According to HSE12s, TiCr2 [Fd-3m] has a density of states within about 0.4 eV of the Fermi level of 0.428 states/eV per atom. According to MACE-MPA-0 (machine-learned potential), the (110) surface of Ca2GaSi [Amm2] (8.9 Å film) has a surface energy of 0.73 J/m2. According to DFT-HSE06, a Bi atom occupying a Sb lattice site (BiSb) in HfPdSb [#62] (1 out of 8) has a substitution energy of 1.06 eV. At the HSE06+D3(BJ) level, ordered HfTaTe0.25Se0.75 [#107] shows a theoretical band gap of 0.00 eV. At the MS-PBEl level, Ta3WSTe7 [#8] (remark: doubtful: the cell's symmetry or starting geometry may have kept it from a lower structure) shows a density of states within about 0.4 eV of the Fermi level of 0.609 states/eV per atom. According to MS0, YAg6Al4 [#187] has a density of states within about 0.4 eV of the Fermi level of 0.328 states/eV per atom. At the DFT-PBEsol level, a (100) film of CaNi2Ga2 (about 8 Å thick) shows a lattice constant a of 4.120 Å, a lattice constant b of 9.525 Å, a mean distance to the nearest neighbour of 2.436 Å and a height between the outermost atoms of 6.345 Å. According to DFT-HSE06, P substituting for Ge in GeSi4 [I41/amd] (1 in 10) (remark: doubtful: it includes the strain energy of another functional's geometry) has a substitution energy of 0.45 eV. At the DFT-HSE06 level, a Cu atom occupying a Ga lattice site (CuGa) in hexagonal YGaO3 [#185] (1 out of 6) shows a lattice constant a of 6.074 Å, a lattice constant c of 11.49 Å, a mean distance from the doped site to its 5 nearest neighbours of 1.982 Å and a change in volume per atom of -0.091 %. At the DFT-r2SCAN level, a P atom occupying a Se lattice site (PSe) (5-fold site) in BaSe3 [#63] (1 out of 24) shows a net spin moment of the cell of 1 μB and a largest spin moment on one atom of 0.314 μB. At the HSEsol level, S substituting for C in Nb2GaC MAX phase [P63/mmc] (1 in 8) shows a density of states within about 0.4 eV of the Fermi level of 0.349 states/eV per atom. At the SG4 level, the (10-10) surface of Hf3IrAu2Al3 [#189] (d_slab = 11.6 Å) shows a work function of 3.61 eV. At the GW (G₀W₀@r2SCAN) level, 3R-LaCuO2 shows a median energy of the optical transitions of 7.553 eV. At the r2SCAN+SOC level, the (010) surface of V2CuGa [#11] (d_slab = 9.4 Å) shows a work function of 3.94 eV. According to DFT-PBEsol, a Ge atom occupying a Bi lattice site (GeBi) (site 2 of 2) in LaY5Bi6 [#12] (1 out of 18) has a density of states within about 0.4 eV of the Fermi level of 0.224 states/eV per atom. According to DFT-PBEsol, ZrNiSi [#129] has a density of states within about 0.4 eV of the Fermi level of 0.652 states/eV per atom.